Th diffusion along the coincidence interface of Ir(111) with TiN(001), 16:11 surface unit cells, twist angle 4.3°, in-plane strain in TiN of 3.6% and 0.3% by DFT (PBEsol) (remark: the same calculation in r2SCAN missed its lab check; an idealized interface) → migration barrier of the pair of substitutional Th and a vacancy on Ir sites (along [-101]) 2.76 eV, migration barrier of the pair of substitutional Th and a vacancy on Ir sites (along [1-21]) 2.76 eV